Calculated properties

| crystal | method | open-circuit photovoltage [V] |
|---|---|---|
| lithium–oxygen complex in a film of Ga20In16N36 of thickness 400 nm and dopant density 1.6×10¹⁷ cm⁻³ | drift-diffusion with HSE06 capture coefficients and PBE+U band edges corrected to HSE06 | 1.26 |